When W2AlInO8 (C2/c) is calculated with AM05 (remark: doubtful: it includes the strain energy of another functional's geometry), the alloy formation enthalpy from the I41/a parent compounds WAlO4 and WInO4 is 27.33 meV/atom.